{"formula": "tetragonal Ba4H4IBr3", "sg": "I4mm, #107", "xc": "PET-MAD-S 1.6 (machine-learned potential)", "elastic stiffness constant C44 [GPa]": 16.96, "ν_VRH": 0.258, "v_L (polycrystal) [km s⁻¹]": 3.270, "transverse acoustic velocity v_T in polycrystalline form [km s⁻¹]": 1.867, "Debye temperature Θ_D from the average sound velocity [K]": 207.6}
{"formula": "orthorhombic FrPdH2", "sg": "Cmcm, #63", "xc": "PBEsol+SOC", "remark": "doubtful: it includes the strain energy of another functional's geometry", "formation energy from the elements [eV per atom]": -0.28}
{"formula": "1T-TaSe2", "case": "uniaxial strain ε = -0.8% along [11-20]", "xc": "rev-vdW-DF2", "mean density of states in a window of roughly ±0.2 eV centred on E_F [states/eV per atom]": 0.519, "⟨v_F⟩ [10⁵ m/s]": 5.237, "strain energy [meV atom⁻¹]": 0.540, "σ_uniaxial (tensile > 0) [GPa]": -1.054}
{"formula": "cubic Ir2Si", "sg": "Fm-3m, #225", "xc": "DFT (LDA)", "atomic volume [Å³/atom]": 14.3}
{"formula": "monoclinic ordered InAs0.2Sb0.8", "sg": "Cm, #8", "xc": "DFT-PBEsol", "atomic volume [Å³/atom]": 33.3}
{"formula": "orthorhombic BeCd3Te2Se2", "sg": "Cmm2, #35", "xc": "BEEF-vdW", "formation energy from the elements [eV per atom]": -0.48}
{"formula": "orthorhombic ordered Sn0.25Si0.75", "sg": "Imm2, #44", "xc": "vdW-DF3-opt1", "formation energy from the elements [eV per atom]": 0.13}
{"formula": "MgScIrGe", "sg": "F-43m", "xc": "TASK", "CBM effective mass [m_e]": 0.29}
{"formula": "AlGaN2", "sg": "Pmc21", "xc": "hybrid DFT (HSE06)", "calculated minimum vertical band gap [eV]": 4.387}
{"formula": "cubic Ni2AgZn", "sg": "Fm-3m, #225", "case": "16 GPa", "xc": "DFT-PBEsol", "atomic volume [Å³/atom]": 11.6}
{"formula": "rhombohedral TaHfCN", "sg": "R3m, #160", "xc": "LDA (VWN)", "mean density of states in a window of roughly ±0.2 eV centred on E_F [states/eV per atom]": 0.299, "⟨v_F⟩ [10⁵ m/s]": 7.568}
{"formula": "β-GaN", "case": "biaxially strained by +1% in the (110) plane", "xc": "DFT (r2SCAN)", "strain energy [meV atom⁻¹]": 2.879, "mean in-plane stress σ_∥ (positive = tensile) [GPa]": 4.164}